| Compound | Space group | Case | Functional | Remark | Result |
|---|---|---|---|---|---|
| zinc-blende InP | F-43m | C on P's site next to Se on P's site, charge 0, Cs symmetry, local vibrational mode: the highest of 3, mainly a stretch of In-C | r2SCAN | - | harmonic isotopic shift Δν relative to ¹²C on ¹³C labeling of the defect's C atom -20.5 cm⁻¹ |
| bare β-Ga2O3 (010) surface | - | C atom (in C2H5Zn; bonded to 2 H, C and Zn) of reacted ZnEt2 (split into C2H5Zn (on Ga and O) and C2H5 (on Ga)), surface coverage 0.73 nm⁻² | r²SCAN ΔSCF on r²SCAN+rVV10 geometries | its lab check passed, but had no case like this; the surface is metastable, as it has a lower form; other products may be lower | BE(C 1s) relative to E_vac of the surface prior to adsorption (single-line experimental calibration) 290.72 eV |
| a 2-atom Mn cluster on α-cristobalite SiO2(101) with 2.4 OSiMe3 and 2.4 OH per nm² | - | lowest form found, unreacted with the surface | HSE06+D3(BJ)//r²SCAN+rVV10 | the same calculation in r2SCAN+rVV10 missed its lab check; may include a change of the surface itself; an atom lies within the surface; rests on an intact structure that is metastable against reacting with the surface | average energy per atom needed to remove all atoms of the cluster from the surface to vacuum as free atoms 0.39 eV |
| gas-phase protolysis Sc(MeCp)3 + HI → Sc(MeCp)2I + MeCpH | - | MeCpH: 1-methylcyclopentadiene | ωB97X-D3(BJ) | - | distance between the Sc and C atoms of the reacting bond in the first reactant 2.50 Å; Sc–C Mayer bond order in the first reactant (reacting bond) 1.63; Hirshfeld charge of Sc in the first reactant 0.42 e; internuclear distance of the reacting H–I bond in the second reactant 1.61 Å; Mayer bond order of the second reactant's reacting hydrogen–iodine bond 0.99 |
| otherwise bare β2(2×4)-reconstructed GaAs(001) surface | - | reaction Ga(C2H5)2* → GaC2H5* + H* + C2H4(g) (β-hydride elimination; the group's β H atom goes to a surface As atom that is two bonds from its site) at a threefold atom at the trench's edge and the dimer atom that it bears (Ga-H and As-Ga(C2H5)2), 2.55 nm² surface cell | r²SCAN+rVV10 | - | ΔE_ZPE for the forward barrier, measured from the beginning of the path -0.17 eV |
| the reaction CHN(CH)CH2CH2N* → CHN(CH)CH2CHN* + H* on Co/Si-terminated CoSi2(110) | - | - | optB88-vdW//rev-vdW-DF2 | not checked against measurements | ΔE_rxn (species adsorbed separately) 0.98 eV |
| adsorbed CH2OH on Ru(10-15) bearing 1.2 preadsorbed 2,3-dimethylbutadiene (dmbd) molecules per nm² | - | 1.69 nm² cell, dmbd: 2,3-dimethylbutadiene | RPBE//rev-vdW-DF2 | the same calculation in rev-vdW-DF2 missed its lab check on clean surfaces | formation energy E_f with respect to gaseous CH4, H2O and H2 1.19 eV |
| amorphous Ga-Zn mixed oxide with a molar Ga-to-Zn ratio of 1:1 | - | H that isn't a hydroxyl's at an O vacancy holding one H (charge 0; with one electron trapped on metals) | r2SCAN | not checked against measurements; a learned potential made the glass; such forms are almost never the stable ones; some sites may ionize in a larger cell; some sites aren't minima in HSE06 | average isotropic ¹H hyperfine coupling constant over 33 sites 66 MHz; min a_iso(¹H) over 33 sites -29 MHz; maximum isotropic hfc constant for ¹H (33 sites) 267 MHz; site-to-site variation in the isotropic ¹H hyperfine coupling (1σ, 33 sites) 66 MHz; a_iso(¹H), mean of 3 sites with 1 Ga bonded 68 MHz; a_iso(¹H), mean of 9 sites with 2 Ga bonded 66 MHz |